Calculated properties

Q: What does r2SCAN give for a neutral S vacancy in TlYbS2 (R-3m) (28-atom cell)?
A: The N(E) within ~0.4 eV of E$_{F}$ is 0.300 states/eV per atom.

Q: What does PBEsol give for a V$_{\mathrm{In}}^{0}$ center (7-fold site) in Ba$_{3}$Mg$_{2}$In$_{7}$ (C2/m) (36 atoms per supercell)?
A: The N(E) within ~0.4 eV of E$_{F}$ is 0.477 states/eV per atom.